r²SCAN+rVV10 run on (Y, Ta) co-doped SrHfO3 perovskite (1 Y and 1 Ta on Hf sites per 8 f.u.), lowest-energy configuration found, relaxed to zero stress, space group P-1 (remark: not checked against measurements) finished: mean Y–X distance (X = bonded atom) = 2.204 Å, shortest bond distance involving yttrium = 2.186 Å, CN_eff(Y) = 6, maximum displacement of yttrium atoms from their ideal sites = 0.00 Å, maximum displacement of oxygen atoms from their ideal sites = 0.54 Å
r²SCAN+rVV10 run on anatase TiO2 with 1 Y for Ti and 1 interstitial Li in 8 formula units, lowest arrangement found, stress-free, space group P1 (remark: not checked against measurements; functionals give different space groups) finished: mean Y–X distance (X = bonded atom) = 2.219 Å, shortest bond distance involving yttrium = 2.148 Å, CN_eff(Y) = 5.8, maximum displacement of yttrium atoms from their ideal sites = 0.00 Å, mean Ti–X distance (X = bonded atom) = 1.941 Å, shortest bond distance involving titanium = 1.766 Å